First-principles data

| formula | symmetry | theory | remark | calculated lowest direct bandgap [eV] |
|---|---|---|---|---|
| Al₂Nd₄O₉ | No. 14 | DFT-HSE06 | 4f levels left out | 5.58 |